Calculated properties

r2SCAN+rVV10 run on Ag2HgGeTe2S2 (Pmn21) finished: calculated band gap = 0.60 eV
HSE06 run on Ag7CuTa4Nb4O24 (I4mm) finished: calculated band gap = 1.76 eV
DD-RSH-CAM with spin-orbit coupling run on MgHfO3 (R-3) finished: calculated band gap = 8.27 eV
r2SCAN run on Ca2VO4Cl (Pbcm) finished: calculated band gap = 3.85 eV
an optimally tuned hybrid with spin-orbit coupling run on Ag2Ga2Te3Se (C2) finished: calculated band gap = 1.30 eV
HSE06 run on CuCrP2Se6 (C2) finished: calculated band gap = 1.37 eV
HSE06 run on inverse spinel MgGa2O4 (Imma) finished: calculated band gap = 4.53 eV
DD-r2SCANH with spin-orbit coupling run on ScMoO4 (P-1) finished: calculated band gap = 2.07 eV
HSE06 run on MoSi15F64 (P-43m) finished: calculated band gap = 4.12 eV
r2SCAN run on KSmF4 (Pnma) (remark: 4f levels left out) finished: calculated band gap = 8.19 eV
an optimally tuned hybrid with spin-orbit coupling run on kyawthuite (BiSbO4) finished: calculated band gap = 4.55 eV
HSE06 run on Ag2VO2(AsO4) (P-1) finished: calculated band gap = 2.89 eV
B3LYP run on Pb7BiZr8O24 (P1) finished: calculated band gap = 1.42 eV
DD-r2SCANH with spin-orbit coupling run on Cs2RbYBr6 (Fm-3m) finished: calculated band gap = 7.13 eV
HSE06 run on Al3BC (P6_3/mmc) finished: calculated band gap = 0.99 eV
an optimally tuned hybrid with spin-orbit coupling run on YSb3S6 (P21/m) finished: calculated band gap = 1.48 eV
HSE06 run on GaSiO3 (I41/a) finished: calculated band gap = 4.39 eV
GW (G0W0 from r2SCAN) run on LuAG (Lu3Al5O12), start: r²SCAN finished: calculated band gap = 7.72 eV; vs lab value: band gap = 7.0 eV (garnet)
HSE06 run on LiBeBO3 (P21/c) finished: calculated band gap = 8.19 eV
r2SCAN run on FeAl31O48 (R3) finished: calculated band gap = 2.14 eV
r2SCAN run on W2N3 (P6_3/mmc) finished: calculated band gap = 0.00 eV
HSE06 run on SrH(OH) (P4/nmm) finished: calculated band gap = 4.25 eV
r2SCAN run on Hf2Au (I4/mmm) finished: calculated band gap = 0.00 eV
HSE06 run on NdTaO4 (P2/c) (remark: 4f levels left out) finished: calculated band gap = 5.58 eV
DD-RSH-CAM with spin-orbit coupling run on Ba3Bi2O8 (R-3m) finished: calculated band gap = 4.38 eV
r2SCAN0 run on Ca26MgO27 (Fm-3m) finished: calculated band gap = 6.48 eV
r2SCANh run on SrCuP (P63/mmc) finished: calculated band gap = 0.46 eV
DD-RSH-CAM run on brookite TiO2 (Pbca) finished: calculated band gap = 4.68 eV; vs lab value: band gap = 3.3 eV (brookite, approximate value)
DD-r2SCANH with spin-orbit coupling run on Na2ZnSi2O6 (Fdd2) finished: calculated band gap = 8.37 eV
HSE06 run on TmTaO4 (P2/c) (remark: 4f levels left out) finished: calculated band gap = 5.70 eV
DD-r2SCANH with spin-orbit coupling run on Ag2HgGeS4 (I-42m) finished: calculated band gap = 1.28 eV
r2SCAN run on Dy3Fe2B2N3 (I4/mmm), ISPIN = 1 (remark: 4f levels left out) finished: calculated band gap = 0.00 eV